Simulation summary

O vacancy close to the Si(110)/SiO2 interface, within a-SiO2, 5.5 Å beyond interface 2, first shell of 2 Si
functional: hybrid DFT (HSE06)
remark: one site in one model; one charge is only metastable; not converged with the cell's size; this method missed its lab check; includes rebonding
offset ΔQ of the potential energy minima in the configuration coordinate diagram, +2/0: 15.1 amu^½ Å

elemental silicon, molybdenum interstitial defect, total magnetic moment 1 μB for q = +1 and 0 μB for q = 0
functional: HISS
generalized coordinate change ΔQ, charge states +1/0: 1.05 amu^½ Å
maximum ionic displacement between the +1 and 0 charge states: 0.08 Å